DFT results

Crystal	Space group	Method	Mass density [g/cm^3]	ΔE vs. competing phases [meV/atom]	Cohesive energy (E_coh) [eV atom⁻¹]	N(EF) [per eV per atom]
Zr₆ON	R32, #155	r2SCAN meta-GGA	6.61	6	6.50	0.72